Relaxed structures from a DFT study of Mn at the coincidence interface of Ir(111) with Ti(0001)

They can include metastable forms and reference structures, such as a clean host or a free molecule. Learned potentials proposed many of the starting structures, and made any amorphous part.

A periodic cell (Ir95MnTi52, net moment 3.1 μB), relaxed in r2SCAN with the first 29 atoms held:
148
Lattice="10.8748 0 0 -5.4374 9.4178 0 -5.4374 3.1393 22.3239" pbc="T T T"
Ti -0.002 6.284 19.04
Ti -1.006 3.312 19.089
Ti 2.098 4.224 19.104
Ti -5.723 4.814 19.077
Ti -2.835 5.494 19.104
Ti 3.073 6.9 19.089
Ti -4.778 7.693 19.085
Ti -2.073 8.639 19.089
Ti 0.731 9.132 19.104
Ti -7.268 9.715 19.085
Ti -4.272 10.86 19.085
Ti -1.306 11.481 19.077
Ti -9.289 11.973 19.077
Ir 2.733 3.051 21.202
Ir 5.435 3.144 21.175
Ir -2.685 3.217 21.197
Ir 0.084 3.154 21.236
Ir -4.169 5.532 21.202
Ir -1.327 5.504 21.198
Ir 1.336 5.526 21.198
Ir 3.996 5.493 21.197
Ir -2.755 7.774 21.236
Ir -0.015 7.821 21.198
Ir 2.666 7.923 21.236
Ir -1.316 10.141 21.197
Ir 1.43 10.268 21.202
Ir -5.53 7.881 21.323
Ir -4.059 10.115 21.323
Ir -6.73 10.272 21.323
Ir -0.02 1.567 1.175
Ir 2.7 1.582 1.172
Ir 5.456 1.574 1.171
Ir 8.156 1.557 1.173
Ir -1.404 3.92 1.196
Ir 1.317 3.915 1.195
Ir 4.065 3.91 1.172
Ir 6.784 3.948 1.171
Ir -2.713 6.325 1.194
Ir -0.002 6.284 1.232
Ir 2.745 6.251 1.196
Ir 5.449 6.293 1.172
Ir 1.39 8.61 1.194
Ir 4.091 8.627 1.176
Ir -4.077 8.656 1.176
Ir -1.348 8.679 1.196
Ir 1.354 0.797 3.389
Ir 4.078 0.803 3.396
Ir 6.795 0.783 3.398
Ir 9.509 0.781 3.388
Ir -0.021 3.131 3.385
Ir 2.712 3.146 3.398
Ir 5.435 3.143 3.399
Ir 8.141 3.138 3.396
Ir -1.368 5.501 3.403
Ir 1.358 5.491 3.404
Ir 4.086 5.49 3.397
Ir 6.798 5.502 3.398
Ir 2.737 7.843 3.386
Ir -2.722 7.875 3.386
Ir 0.005 7.856 3.404
Ir 5.445 7.853 3.388
Ir 1.353 2.348 5.606
Ir -1.358 2.365 5.603
Ir 4.079 2.35 5.616
Ir 6.8 2.365 5.616
Ir -2.73 4.727 5.611
Ir -0.008 4.712 5.609
Ir 2.708 4.699 5.611
Ir 5.427 4.714 5.616
Ir -4.087 7.075 5.605
Ir -1.361 7.072 5.609
Ir 1.361 7.064 5.609
Ir 4.07 7.066 5.604
Ir -5.439 9.422 5.605
Ir -2.718 9.416 5.604
Ir 0.014 9.423 5.611
Ir 2.729 9.424 5.605
Ir -0.022 1.577 7.828
Ir 2.737 1.562 7.83
Ir 5.457 1.579 7.833
Ir 8.155 1.595 7.83
Ir -1.394 3.949 7.798
Ir 1.355 3.881 7.801
Ir 4.07 3.907 7.834
Ir 6.779 3.942 7.832
Ir 2.713 6.241 7.798
Ir -2.759 6.308 7.801
Mn -0.002 6.281 7.756
Ir 5.416 6.27 7.83
Ir 4.083 8.615 7.827
Ir -4.066 8.653 7.828
Ir -1.326 8.653 7.798
Ir 1.399 8.658 7.801
Ir 1.276 5.454 9.973
Ir -1.358 5.586 9.97
Ir 0.075 7.803 9.969
Ir -0.078 3.147 10.081
Ir 2.684 3.068 10.136
Ir 5.437 3.143 10.143
Ir -2.735 3.235 10.126
Ir 4.003 5.438 10.127
Ir -4.128 5.562 10.135
Ir 2.749 7.783 10.08
Ir -5.431 7.881 10.12
Ir -2.678 7.915 10.079
Ir -6.776 10.183 10.12
Ir -4.111 10.198 10.12
Ir -1.272 10.173 10.126
Ir 1.439 10.214 10.134
Ti -2.1 2.06 12.222
Ti 0.993 2.969 12.242
Ti -1.195 4.842 12.216
Ti 1.849 5.963 12.217
Ti 4.711 6.568 12.224
Ti -3.364 7.079 12.242
Ti -0.645 8.037 12.215
Ti 2.384 8.796 12.244
Ti -2.6 10.217 12.222
Ti 3.853 3.724 12.252
Ti -4.135 4.224 12.253
Ti -5.431 9.421 12.28
Ti 0.293 10.892 12.252
Ti 0.003 6.28 14.434
Ti -3.757 2.603 14.502
Ti -0.853 3.322 14.524
Ti 2.086 4.157 14.495
Ti 5.069 4.862 14.503
Ti -2.879 5.541 14.496
Ti 2.993 7.02 14.526
Ti -2.134 8.501 14.523
Ti 0.8 9.145 14.496
Ti -1.302 11.378 14.502
Ti -4.977 7.744 14.552
Ti -7.115 9.863 14.552
Ti -4.212 10.657 14.552
Ti 0.847 2.972 16.795
Ti 3.759 3.683 16.826
Ti -4.131 4.324 16.825
Ti -1.22 5.051 16.768
Ti 1.676 5.843 16.768
Ti -6.235 6.556 16.826
Ti -3.293 7.206 16.795
Ti -0.458 7.954 16.766
Ti 2.444 8.674 16.795
Ti -2.557 10.163 16.826
Ti 0.369 10.839 16.825
Ti -7.521 11.548 16.827
Ti -5.439 9.422 16.867

A periodic cell (Ir95MnTi52, net moment 3.2 μB), relaxed in r2SCAN with the first 29 atoms held:
148
Lattice="10.8748 0 0 -5.4374 9.4178 0 -5.4374 3.1393 22.3239" pbc="T T T"
Ti -0.002 6.284 19.04
Ti -1.006 3.312 19.089
Ti 2.098 4.224 19.104
Ti -5.723 4.814 19.077
Ti -2.835 5.494 19.104
Ti 3.073 6.9 19.089
Ti -4.778 7.693 19.085
Ti -2.073 8.639 19.089
Ti 0.731 9.132 19.104
Ti -7.268 9.715 19.085
Ti -4.272 10.86 19.085
Ti -1.306 11.481 19.077
Ti -9.289 11.973 19.077
Ir 2.733 3.051 21.202
Ir 5.435 3.144 21.175
Ir -2.685 3.217 21.197
Ir 0.084 3.154 21.236
Ir -4.169 5.532 21.202
Ir -1.327 5.504 21.198
Ir 1.336 5.526 21.198
Ir 3.996 5.493 21.197
Ir -2.755 7.774 21.236
Ir -0.015 7.821 21.198
Ir 2.666 7.923 21.236
Ir -1.316 10.141 21.197
Ir 1.43 10.268 21.202
Ir -5.53 7.881 21.323
Ir -4.059 10.115 21.323
Ir -6.73 10.272 21.323
Ir -0.02 1.563 1.171
Ir 2.7 1.578 1.171
Ir 5.457 1.572 1.171
Ir 8.159 1.554 1.173
Ir -1.402 3.917 1.196
Ir 1.317 3.912 1.198
Ir 4.065 3.907 1.17
Ir 6.785 3.944 1.171
Ir 2.745 6.249 1.196
Ir -2.709 6.322 1.2
Ir 0 6.283 1.229
Ir 5.446 6.291 1.178
Ir 1.392 8.609 1.196
Ir 4.093 8.627 1.174
Ir -4.08 8.658 1.175
Ir -1.346 8.677 1.197
Ir 1.356 0.788 3.381
Ir 4.079 0.802 3.397
Ir 6.797 0.782 3.397
Ir 9.512 0.78 3.392
Ir -0.015 3.134 3.395
Ir 2.712 3.142 3.397
Ir 5.435 3.14 3.399
Ir 8.143 3.134 3.397
Ir -1.375 5.5 3.394
Ir 1.361 5.484 3.402
Ir 4.094 5.489 3.388
Ir 6.798 5.499 3.396
Ir 2.732 7.836 3.395
Ir -2.715 7.87 3.393
Ir 0.007 7.855 3.404
Ir 5.445 7.851 3.39
Ir -1.353 2.362 5.61
Ir 1.357 2.352 5.619
Ir 4.073 2.352 5.617
Ir 6.801 2.363 5.615
Ir -2.731 4.722 5.606
Ir -0.003 4.701 5.603
Ir 2.712 4.691 5.61
Ir 5.426 4.711 5.61
Ir -4.09 7.072 5.61
Ir -1.362 7.066 5.598
Ir 1.368 7.054 5.602
Ir 4.076 7.055 5.604
Ir -5.433 9.422 5.604
Ir -2.719 9.421 5.605
Ir 0.016 9.425 5.61
Ir 2.734 9.423 5.611
Ir -0.021 1.568 7.829
Ir 2.748 1.553 7.827
Ir 5.451 1.577 7.831
Ir 8.156 1.587 7.829
Ir -1.397 3.947 7.806
Mn 1.345 3.867 7.816
Ir 4.081 3.897 7.825
Ir 6.776 3.932 7.83
Ir 2.706 6.231 7.8
Ir -2.742 6.307 7.803
Ir -0.005 6.279 7.767
Ir 5.419 6.26 7.827
Ir -1.318 8.643 7.804
Ir 1.4 8.633 7.807
Ir 4.089 8.608 7.829
Ir -4.065 8.656 7.828
Ir 1.292 5.377 9.984
Ir -1.371 5.565 9.994
Ir 0.096 7.806 10.011
Ir -0.107 3.112 10.104
Ir 2.687 3.062 10.128
Ir -2.743 3.226 10.123
Ir 3.997 5.424 10.109
Ir -4.122 5.553 10.122
Ir 2.767 7.771 10.085
Ir -5.426 7.875 10.119
Ir -2.681 7.915 10.083
Ir -6.782 10.159 10.124
Ir -4.113 10.2 10.123
Ir -1.263 10.155 10.123
Ir 1.437 10.202 10.118
Ir 5.434 3.133 10.154
Ti -2.088 2.066 12.219
Ti 1.01 3.006 12.224
Ti 3.851 3.736 12.245
Ti 1.799 6.014 12.209
Ti 4.688 6.574 12.216
Ti -3.382 7.074 12.236
Ti -0.663 8.023 12.241
Ti 2.364 8.806 12.233
Ti -2.6 10.221 12.216
Ti 0.292 10.895 12.249
Ti -4.136 4.226 12.253
Ti -1.191 4.859 12.252
Ti -5.431 9.424 12.281
Ti -3.754 2.61 14.499
Ti -0.849 3.317 14.527
Ti 2.087 4.175 14.484
Ti 5.069 4.866 14.502
Ti -2.886 5.554 14.504
Ti 0.01 6.285 14.453
Ti 2.986 7.034 14.523
Ti -4.981 7.747 14.55
Ti -2.153 8.505 14.525
Ti 0.794 9.156 14.498
Ti -7.122 9.867 14.55
Ti -4.212 10.669 14.55
Ti -1.304 11.386 14.495
Ti 0.849 2.978 16.792
Ti 3.756 3.684 16.825
Ti -4.133 4.326 16.827
Ti -1.224 5.048 16.771
Ti 1.686 5.844 16.772
Ti -6.236 6.559 16.825
Ti -3.294 7.209 16.799
Ti -0.464 7.963 16.768
Ti 2.443 8.674 16.795
Ti -2.556 10.166 16.825
Ti 0.37 10.846 16.825
Ti -7.522 11.548 16.827
Ti -5.44 9.426 16.864

A periodic cell (Ir95MnTi52, net moment 3.1 μB), relaxed in r2SCAN with the first 29 atoms held:
148
Lattice="10.8748 0 0 -5.4374 9.4178 0 -5.4374 3.1393 22.3239" pbc="T T T"
Ti -0.002 6.284 19.04
Ti -1.006 3.312 19.089
Ti 2.098 4.224 19.104
Ti -5.723 4.814 19.077
Ti -2.835 5.494 19.104
Ti 3.073 6.9 19.089
Ti -4.778 7.693 19.085
Ti -2.073 8.639 19.089
Ti 0.731 9.132 19.104
Ti -7.268 9.715 19.085
Ti -4.272 10.86 19.085
Ti -1.306 11.481 19.077
Ti -9.289 11.973 19.077
Ir 2.733 3.051 21.202
Ir 5.435 3.144 21.175
Ir -2.685 3.217 21.197
Ir 0.084 3.154 21.236
Ir -4.169 5.532 21.202
Ir -1.327 5.504 21.198
Ir 1.336 5.526 21.198
Ir 3.996 5.493 21.197
Ir -2.755 7.774 21.236
Ir -0.015 7.821 21.198
Ir 2.666 7.923 21.236
Ir -1.316 10.141 21.197
Ir 1.43 10.268 21.202
Ir -5.53 7.881 21.323
Ir -4.059 10.115 21.323
Ir -6.73 10.272 21.323
Ir -0.015 1.561 1.177
Ir 2.7 1.579 1.171
Ir 5.456 1.572 1.169
Ir 8.156 1.551 1.176
Ir -1.401 3.922 1.201
Ir 1.319 3.913 1.196
Ir 4.065 3.908 1.171
Ir 6.783 3.946 1.171
Ir 2.746 6.249 1.198
Ir -2.712 6.324 1.193
Ir 0 6.282 1.23
Ir 5.45 6.293 1.172
Ir 1.392 8.607 1.194
Ir 4.095 8.624 1.172
Ir -4.078 8.655 1.171
Ir -1.347 8.675 1.2
Ir 1.352 0.795 3.383
Ir 4.081 0.798 3.397
Ir 6.804 0.785 3.385
Ir 9.511 0.777 3.389
Ir -0.017 3.132 3.395
Ir 2.716 3.138 3.399
Ir 5.436 3.137 3.399
Ir 8.14 3.133 3.394
Ir -1.371 5.489 3.394
Ir 1.361 5.488 3.405
Ir 4.088 5.486 3.396
Ir 6.797 5.498 3.396
Ir 2.731 7.837 3.395
Ir 5.446 7.849 3.388
Ir -2.714 7.869 3.392
Ir 0.004 7.858 3.404
Ir 1.357 2.334 5.606
Ir 4.081 2.336 5.621
Ir -1.363 2.356 5.607
Ir 6.799 2.354 5.613
Ir -2.73 4.721 5.604
Ir -0.011 4.705 5.597
Ir 2.713 4.688 5.611
Ir 5.429 4.706 5.615
Ir -4.083 7.073 5.607
Ir -1.361 7.074 5.601
Ir 1.362 7.067 5.604
Ir 4.076 7.06 5.607
Ir -5.434 9.418 5.601
Ir -2.712 9.411 5.611
Ir 0.009 9.418 5.621
Ir 2.726 9.424 5.607
Ir -0.015 1.565 7.828
Ir 2.737 1.558 7.827
Ir 5.454 1.581 7.829
Ir 8.148 1.582 7.829
Ir 1.347 3.879 7.801
Ir 4.077 3.896 7.831
Ir 6.779 3.933 7.828
Ir -1.393 3.953 7.8
Ir 2.707 6.236 7.807
Ir -2.75 6.305 7.797
Ir 0.003 6.277 7.771
Ir 5.424 6.267 7.83
Ir -4.077 8.645 7.822
Mn -1.321 8.641 7.817
Ir 1.408 8.638 7.806
Ir 4.087 8.613 7.831
Ir 1.297 5.418 10.007
Ir -1.375 5.587 9.986
Ir 0.098 7.816 10.011
Ir -0.082 3.127 10.077
Ir 2.691 3.066 10.129
Ir -2.732 3.232 10.114
Ir 4.01 5.435 10.114
Ir -4.118 5.559 10.124
Ir 2.779 7.776 10.093
Ir -5.419 7.877 10.13
Ir -2.654 7.925 10.062
Ir -6.769 10.172 10.12
Ir -4.094 10.186 10.117
Ir -1.259 10.159 10.138
Ir 1.435 10.202 10.123
Ir 5.442 3.144 10.153
Ti -2.088 2.073 12.217
Ti 1.006 2.997 12.229
Ti 3.85 3.745 12.249
Ti -1.171 4.863 12.237
Ti 1.821 6.009 12.236
Ti 4.702 6.579 12.223
Ti -3.379 7.091 12.21
Ti -0.667 8.05 12.232
Ti 2.37 8.818 12.235
Ti -2.601 10.236 12.226
Ti -4.128 4.236 12.252
Ti -5.436 9.434 12.284
Ti 0.292 10.911 12.251
Ti -3.754 2.617 14.5
Ti -0.849 3.326 14.522
Ti 2.084 4.168 14.494
Ti 5.067 4.869 14.501
Ti -2.884 5.565 14.492
Ti 0.004 6.294 14.459
Ti 2.992 7.042 14.527
Ti -4.973 7.753 14.55
Ti -2.157 8.504 14.52
Ti 0.796 9.161 14.5
Ti -1.301 11.39 14.499
Ti -7.124 9.873 14.551
Ti -4.217 10.675 14.552
Ti 0.845 2.98 16.796
Ti 3.758 3.686 16.826
Ti -4.133 4.332 16.825
Ti -1.227 5.049 16.769
Ti 1.684 5.847 16.77
Ti -6.235 6.561 16.826
Ti -3.292 7.21 16.797
Ti -0.465 7.968 16.768
Ti 2.441 8.677 16.796
Ti -2.559 10.166 16.825
Ti 0.371 10.848 16.826
Ti -7.521 11.552 16.827
Ti -5.44 9.426 16.866

A periodic cell (Ir95MnTi52, net moment 3.2 μB), relaxed in r2SCAN with the first 29 atoms held:
148
Lattice="10.8748 0 0 -5.4374 9.4178 0 -5.4374 3.1393 22.3239" pbc="T T T"
Ti -0.002 6.284 19.04
Ti -1.006 3.312 19.089
Ti 2.098 4.224 19.104
Ti -5.723 4.814 19.077
Ti -2.835 5.494 19.104
Ti 3.073 6.9 19.089
Ti -4.778 7.693 19.085
Ti -2.073 8.639 19.089
Ti 0.731 9.132 19.104
Ti -7.268 9.715 19.085
Ti -4.272 10.86 19.085
Ti -1.306 11.481 19.077
Ti -9.289 11.973 19.077
Ir 2.733 3.051 21.202
Ir 5.435 3.144 21.175
Ir -2.685 3.217 21.197
Ir 0.084 3.154 21.236
Ir -4.169 5.532 21.202
Ir -1.327 5.504 21.198
Ir 1.336 5.526 21.198
Ir 3.996 5.493 21.197
Ir -2.755 7.774 21.236
Ir -0.015 7.821 21.198
Ir 2.666 7.923 21.236
Ir -1.316 10.141 21.197
Ir 1.43 10.268 21.202
Ir -5.53 7.881 21.323
Ir -4.059 10.115 21.323
Ir -6.73 10.272 21.323
Ir -0.02 1.562 1.172
Ir 2.698 1.579 1.17
Ir 5.456 1.573 1.173
Ir 8.158 1.555 1.17
Ir -1.406 3.917 1.199
Ir 1.321 3.912 1.2
Ir 4.064 3.91 1.169
Ir 6.783 3.949 1.169
Ir -2.715 6.326 1.195
Ir -0.001 6.289 1.234
Ir 2.745 6.252 1.197
Ir 5.449 6.295 1.173
Ir 1.392 8.61 1.194
Ir 4.094 8.628 1.173
Ir -4.08 8.658 1.173
Ir -1.349 8.678 1.196
Ir 1.354 0.797 3.389
Ir 4.08 0.805 3.394
Ir 6.793 0.787 3.396
Ir 9.506 0.782 3.389
Ir -0.022 3.134 3.392
Ir 2.706 3.146 3.387
Ir 5.435 3.14 3.399
Ir 8.143 3.141 3.386
Ir -1.372 5.498 3.401
Ir 1.36 5.489 3.403
Ir 4.088 5.488 3.397
Ir 6.794 5.499 3.397
Ir 2.731 7.841 3.395
Ir -2.718 7.872 3.395
Ir 0.004 7.852 3.394
Ir 5.443 7.852 3.39
Ir 1.358 2.346 5.605
Ir 4.082 2.348 5.616
Ir -1.369 2.363 5.605
Ir 6.79 2.358 5.622
Ir -2.737 4.718 5.606
Ir -0.01 4.704 5.602
Ir 2.713 4.689 5.606
Ir 5.426 4.702 5.618
Ir -4.091 7.074 5.607
Ir -1.362 7.077 5.596
Ir 1.36 7.066 5.595
Ir 4.071 7.062 5.607
Ir -5.441 9.423 5.606
Ir -2.712 9.425 5.607
Ir 0.012 9.433 5.61
Ir 2.722 9.431 5.61
Ir -0.02 1.573 7.83
Ir 2.736 1.565 7.822
Ir 8.154 1.583 7.828
Ir -1.401 3.95 7.805
Ir 1.35 3.885 7.804
Ir 4.078 3.91 7.825
Ir 6.774 3.938 7.824
Ir 2.709 6.24 7.805
Ir -2.751 6.309 7.802
Ir -0.002 6.285 7.769
Ir 5.419 6.264 7.832
Ir -1.326 8.649 7.797
Ir 1.4 8.641 7.796
Ir 4.083 8.62 7.832
Ir -4.064 8.655 7.83
Mn 5.458 1.58 7.853
Ir 1.29 5.436 10.005
Ir -1.385 5.587 9.996
Ir 0.079 7.836 9.983
Ir -0.087 3.131 10.081
Ir 2.696 3.068 10.114
Ir -2.743 3.227 10.116
Ir 4.004 5.438 10.124
Ir -4.122 5.565 10.13
Ir 2.763 7.78 10.093
Ir -5.429 7.884 10.113
Ir -2.686 7.933 10.086
Ir -6.776 10.178 10.131
Ir -4.115 10.203 10.131
Ir -1.268 10.185 10.11
Ir 1.438 10.193 10.137
Ir 5.439 3.144 10.167
Ti -2.071 2.076 12.223
Ti 1.017 2.972 12.23
Ti -1.149 4.851 12.239
Ti 1.833 5.992 12.246
Ti 4.707 6.576 12.219
Ti -3.36 7.062 12.232
Ti -0.642 7.987 12.239
Ti 2.399 8.819 12.242
Ti -2.582 10.197 12.21
Ti 0.292 10.893 12.239
Ti 3.851 3.737 12.253
Ti -4.128 4.225 12.251
Ti -5.412 9.423 12.287
Ti -3.752 2.602 14.498
Ti -0.834 3.317 14.526
Ti 2.089 4.158 14.498
Ti 5.072 4.867 14.5
Ti -2.872 5.539 14.496
Ti 0.005 6.281 14.461
Ti 3.003 7.033 14.528
Ti -2.139 8.5 14.523
Ti 0.804 9.149 14.496
Ti -1.294 11.378 14.495
Ti -4.97 7.74 14.551
Ti -7.108 9.867 14.555
Ti -4.198 10.663 14.55
Ti 0.849 2.973 16.797
Ti 3.762 3.68 16.826
Ti -4.131 4.325 16.825
Ti -1.223 5.043 16.773
Ti 1.689 5.841 16.773
Ti -6.232 6.557 16.827
Ti -3.288 7.205 16.794
Ti -0.461 7.965 16.77
Ti 2.443 8.674 16.796
Ti -2.553 10.164 16.825
Ti 0.373 10.841 16.825
Ti -7.52 11.549 16.827
Ti -5.435 9.422 16.867

A periodic cell (Ir95MnTi52, net moment 3.2 μB), relaxed in r2SCAN with the first 29 atoms held:
148
Lattice="10.8748 0 0 -5.4374 9.4178 0 -5.4374 3.1393 22.3239" pbc="T T T"
Ti -0.002 6.284 19.04
Ti -1.006 3.312 19.089
Ti 2.098 4.224 19.104
Ti -5.723 4.814 19.077
Ti -2.835 5.494 19.104
Ti 3.073 6.9 19.089
Ti -4.778 7.693 19.085
Ti -2.073 8.639 19.089
Ti 0.731 9.132 19.104
Ti -7.268 9.715 19.085
Ti -4.272 10.86 19.085
Ti -1.306 11.481 19.077
Ti -9.289 11.973 19.077
Ir 2.733 3.051 21.202
Ir 5.435 3.144 21.175
Ir -2.685 3.217 21.197
Ir 0.084 3.154 21.236
Ir -4.169 5.532 21.202
Ir -1.327 5.504 21.198
Ir 1.336 5.526 21.198
Ir 3.996 5.493 21.197
Ir -2.755 7.774 21.236
Ir -0.015 7.821 21.198
Ir 2.666 7.923 21.236
Ir -1.316 10.141 21.197
Ir 1.43 10.268 21.202
Ir -5.53 7.881 21.323
Ir -4.059 10.115 21.323
Ir -6.73 10.272 21.323
Ir -0.019 1.562 1.17
Ir 2.699 1.58 1.175
Ir 5.457 1.572 1.169
Ir 8.159 1.554 1.171
Ir -1.399 3.917 1.202
Ir 1.317 3.914 1.194
Ir 4.064 3.909 1.168
Ir 6.78 3.944 1.175
Ir -2.712 6.329 1.199
Ir 0 6.284 1.23
Ir 2.746 6.251 1.198
Ir 5.449 6.295 1.172
Ir 1.391 8.609 1.196
Ir 4.094 8.627 1.173
Ir -4.079 8.657 1.171
Ir -1.347 8.677 1.196
Ir 1.357 0.796 3.388
Ir 4.077 0.805 3.395
Ir 6.795 0.784 3.397
Ir 9.511 0.781 3.389
Ir -0.026 3.137 3.385
Ir 2.714 3.141 3.396
Ir 5.44 3.146 3.387
Ir 8.14 3.136 3.394
Ir -1.369 5.499 3.403
Ir 1.362 5.486 3.404
Ir 4.087 5.487 3.396
Ir 6.797 5.502 3.396
Ir 2.732 7.838 3.395
Ir -2.717 7.865 3.387
Ir 0.005 7.86 3.404
Ir 5.445 7.853 3.389
Ir 1.359 2.34 5.607
Ir 4.075 2.345 5.618
Ir -1.359 2.363 5.601
Ir 6.796 2.366 5.609
Ir -2.736 4.724 5.611
Ir -0.007 4.699 5.598
Ir 2.715 4.681 5.614
Ir 5.428 4.705 5.612
Ir -4.087 7.077 5.605
Ir -1.368 7.078 5.598
Ir 1.365 7.063 5.6
Ir 4.077 7.06 5.608
Ir -5.432 9.423 5.607
Ir -2.718 9.429 5.611
Ir 0.008 9.433 5.612
Ir 2.731 9.427 5.608
Ir -0.036 1.572 7.824
Ir 5.463 1.576 7.825
Ir 8.152 1.587 7.829
Ir -1.389 3.948 7.804
Ir 1.347 3.881 7.801
Ir 4.074 3.901 7.824
Ir 6.774 3.931 7.827
Ir 2.707 6.229 7.808
Ir -2.747 6.32 7.8
Ir -0.001 6.277 7.77
Ir 5.421 6.264 7.83
Ir -1.314 8.646 7.8
Ir 1.397 8.644 7.805
Ir 4.091 8.614 7.829
Ir -4.072 8.656 7.827
Mn 2.729 1.552 7.857
Ir 1.292 5.425 10.009
Ir -1.381 5.587 9.992
Ir 0.094 7.818 10.004
Ir 2.694 3.048 10.139
Ir -0.068 3.126 10.076
Ir 5.433 3.134 10.137
Ir -2.73 3.229 10.117
Ir 4.005 5.432 10.124
Ir -4.12 5.561 10.116
Ir 2.767 7.78 10.078
Ir -5.43 7.877 10.123
Ir -2.682 7.94 10.079
Ir -6.778 10.175 10.126
Ir -4.121 10.201 10.143
Ir -1.256 10.171 10.136
Ir 1.442 10.205 10.126
Ti -2.087 2.064 12.22
Ti 0.997 2.977 12.248
Ti 3.845 3.736 12.244
Ti -4.131 4.221 12.243
Ti -1.163 4.846 12.234
Ti 1.825 5.998 12.241
Ti 4.705 6.574 12.217
Ti -3.36 7.06 12.227
Ti -0.649 8.011 12.242
Ti 2.377 8.806 12.237
Ti -2.593 10.231 12.215
Ti -5.415 9.42 12.278
Ti 0.298 10.892 12.251
Ti -3.752 2.605 14.498
Ti -0.845 3.321 14.528
Ti 2.092 4.16 14.498
Ti 5.07 4.863 14.498
Ti -2.877 5.542 14.494
Ti 0.003 6.279 14.458
Ti 2.999 7.032 14.528
Ti -4.972 7.742 14.55
Ti -2.143 8.5 14.524
Ti 0.803 9.149 14.499
Ti -1.297 11.382 14.498
Ti -7.11 9.865 14.551
Ti -4.209 10.658 14.556
Ti 0.849 2.975 16.797
Ti 3.763 3.682 16.826
Ti -4.131 4.327 16.825
Ti -1.224 5.046 16.772
Ti 1.687 5.843 16.771
Ti -6.232 6.555 16.825
Ti -3.288 7.206 16.796
Ti -0.461 7.964 16.769
Ti 2.446 8.674 16.797
Ti -2.553 10.163 16.825
Ti 0.372 10.843 16.825
Ti -7.519 11.546 16.827
Ti -5.437 9.421 16.865
